fluorinated monoclinic HfO2(-111), with 18.3 F per nm², Hf atom (bonded to 4 I, and to 2 F of the surface) of intact adsorbed HfI4, coverage 0.76 per nm² / PBEsol ΔSCF on r2SCAN+rVV10 geometries (remark: not checked against measurements; the surface is metastable, as it has a lower form; at best metastable, as a reacted form is lower; a bond of the surface opens; less sure for a transition metal in a compound) / core-level Hf 4f7/2 binding-energy shift (relative to Hf bonded to 4 I in gaseous HfI4): -0.34 eV